| crystal | symmetry | system | functional | remark | result |
|---|---|---|---|---|---|
| Cr₆Al₂GaB₆ | C2/m | biaxially strained by +2% in the (100) plane | DFT-r2SCAN | - | mean atomic volume 9.6 Å³ per atom |
| Cs₂UO₄ | Cmmm | +2% axial strain in the [100] direction | DFT-HSE06 | - | longest Cs–X distance (X = first-shell neighbor) 3.108 Å; mean strain normal to the load axis -0.576 % |
| InGaB₂N₄ | P3m1 | - | DFT-r2SCAN | - | calculated Eg (direct) 0.989 eV |
| VTaCTe₂ | P3m1 | keeping the VTaCSe₂ lattice | DFT (LDA) | - | DOS within ~0.2 eV of EF 0.398 states/eV per atom |
| ZnMg2S3 | P3m1 | - | DFT-HSE06 | - | mean atomic volume 21.7 Å³ per atom |
| Ag₂VGaO₄ | C2/m | - | DFT-HSE06 | - | largest single-site spin moment (m_max) 1.804 Bohr magnetons |
| WC-type RuB | - | pressure: 3 GPa | DFT-PBEsol | - | mean atomic volume 9.8 Å³ per atom |
| Sc₂Hf₆AsP₃ | Amm2 | keeping the Sc₂Ti₆AsP₃ lattice | DFT-r2SCAN | - | DOS within ~0.4 eV of EF 0.491 states/eV per atom |
| CH₆F₆N₃As | R3̄m | - | HSE06+D3(BJ) | - | calculated band-gap energy 5.51 eV |
| AgNiCuAl | Pmmm | - | revTPSS | doubtful: it includes the strain energy of another functional's geometry | E_form -0.15 eV per atom |
| Ag₂SnS₂Te | Imm2 | - | PET-OMat-S (machine-learned potential) | - | lowest ω_opt(Γ) (< 0 if imaginary) 28.04 cm⁻¹ |
| PtTe₂ | P6₃/mmc | - | MACE-MPA-0 (machine-learned potential) | doubtful: it includes the strain energy of another functional's geometry | total energy relative to the octahedrally coordinated 1T polytype 293.5 meV per atom |
| TaCrGe | P6̄2m | - | PET-OMat-S (machine-learned potential) | - | C44 133.7 GPa; Poisson's ratio (Voigt–Reuss–Hill average) 0.290; aggregate compressional wave velocity VP 5.459 km/s; transverse elastic wave velocity in the polycrystal 2.968 km/s; elastic-constant Debye temperature TD 402.4 K |
| CdTiCl₆ | R3̄ | - | DFT-HSE06 | - | calculated Eg (direct) 3.084 eV; median optical transition energy 6.827 eV |
| RuFeP₄ | P2/m | - | DFT-HSE06 | doubtful: the k-points may have missed a band edge, or a crossing of bands | calculated Eg (direct) 1.991 eV |
| SrSiCl₆ | Fm3̄m | - | DFT-r2SCAN | - | me* 0.51 m_0 |